Simulation summary

PBEsol gives fluorite-type CoSi2 (Fm-3m) (+2% uniaxial strain along [110], other dimensions held) (remark: without LO-TO splitting) a highest zone-center phonon frequency of 336 cm-1.

PBEsol gives D022-TiGa3 (remark: without LO-TO splitting) a highest zone-center phonon frequency of 276 cm-1.